Computed values

- Cl$_{6}$Fe$_{2}$Pb (P$\bar{3}$1m, trigonal), on the lattice of PbMn2Cl6: PBEsol+SOC magnetization M 0.9 μ_B/atom
- AsNiPt$_{5}$ (P4/mmm, tetragonal): optB88-vdW magnetization M 0.0 μ_B/atom